## CaPd2Cu3 [#191]
r2SCAN results
remark: metallic, and in good metals electrons carry most of the heat
B/G ratio: 2.31
P-wave velocity VP: 4.86 km s⁻¹
transverse acoustic velocity: 2.55 km s⁻¹
average sound velocity: 2.85 km s⁻¹
Debye temperature: 338 K
minimum lattice thermal conductivity κ_min: 0.88 W/m-K

## AgBiMoO5 [#15]
r2SCAN results
occupation n_4d per Mo atom: 3.5
centroid of the occupied Mo 4d PDOS (E_VBM = 0): -6.54 eV
occupation n_2p per O atom: 4.8
centroid of the occupied O 2p PDOS (E_VBM = 0): -4.61 eV